[BEEF-vdW] Mg2Pd3Sn3 in P63/mcm, (10-11) surface, 10.9 Å film: work function φ = 4.4 eV
[LDA] In2Au3Pd6Sb(001) in #71, 19.3 Å thick: work function φ = 4.9 eV
[r2SCAN+SOC] ZnSnSbBi(11-20) in #160, 9.1 Å thick: work function φ = 4.3 eV
[HSE03] Sc2Ge(001) in #129, 22.3 Å thick: work function φ = 3.1 eV
[PBEsol] PtRh2Ir(11-20) in #166, 8.1 Å thick: work function φ = 5.0 eV
[r2SCAN] Cu2Au3(001) in #12, 13.4 Å thick: work function φ = 4.8 eV
[HSE06] Al2MoZr3N2(11-20) in #156, 4.8 Å thick: work function φ = 3.4 eV
[HSE06] Ni4PdCo(11-20) in #156, 7.6 Å thick (remark: doubtful: the run may have ended in a false, metastable or unconverged electronic or spin state): work function φ = 4.3 eV